compound & case & theory & remark & FK-model width of a shear domain boundary [nm] \\
\hline
bilayer of MoSSe (Se-Mo-S from the bottom) on MoSSe (S-Mo-Se from the bottom) sliding from AbA BcB to AbA CaC stacking & biaxial strain ε = +2%, site order: bottom to top, uppercase = anion & optB86b-vdW & the same calculation in r2SCAN+rVV10 missed its lab check; sensitive to the choice of valence shells & 3.69 \\